crystal & symmetry & theory & E$_{form}$ [eV per atom] \\
\hline
Ba2CdPuO6 & P21/c & r2SCAN & -2.70 \\
CsV$_3$O$_{12}$Se$_2$ & #173 & r2SCAN & -1.96 \\
NaPtAtO6 & P312 & r2SCAN & -0.66 \\
NiPdAuIn & F-43m & r2SCAN & -0.22 \\
intermetallic YSc$_2$ & #8 & r2SCAN & 0.05 \\
TlPO3 & P-421c & r2SCAN & -1.99 \\
CdAsP & #24 & r2SCAN & -0.15 \\
rubidium neodymium bismuth selenide (Rb$_3$Nd$_2$BiSe$_6$) & #12 & r2SCAN+rVV10 & -1.65 \\
mercury palladium oxide (HgPd$_3$O$_6$) & #65 & r2SCAN & -0.55 \\
tantalum nickel germanide (Ta$_4$NiGe) & #97 & r2SCAN & -0.37 \\
RbEuSiS4 & P212121 & r2SCAN+rVV10 & -1.51 \\
manganese protactinium oxide (Mn$_3$PaO$_6$) & #1 & r2SCAN+U & -2.63 \\
La$_3$PoI$_7$ & #156 & r2SCAN+rVV10 & -1.65 \\
sodium thallium calcium iodide (Na$_3$Tl$_3$CaI$_8$) & #166 & r2SCAN+rVV10 & -1.23 \\
intermetallic Y$_3$Co$_3$Ga$_8$ & #71 & r2SCAN & -0.51 \\
AgTe$_2$Se$_4$ & #2 & r2SCAN+rVV10 & 0.02 \\
sodium copper rhodium chloride (Na$_2$CuRhCl$_6$) & #146 & r2SCAN & -1.27 \\
intermetallic Ba$_2$RhIr & #38 & r2SCAN & -0.24 \\
intermetallic Mg$_8$Ir & #139 & r2SCAN & -0.09 \\
intermetallic Pd$_2$AuGa$_4$ & #12 & r2SCAN & -0.40 \\
lanthanum tantalum platinum silicide (La$_2$TaPt$_3$Si$_4$) & #115 & r2SCAN & -1.05 \\
Sr3La3Zn2RuO12 & Cm & r2SCAN & -2.73 \\
intermetallic Ca$_6$Ag$_2$Ga & #69 & r2SCAN & -0.26 \\
potassium strontium plutonium bromide (K$_2$SrPuBr$_6$) & #14 & r2SCAN+U & -2.08 \\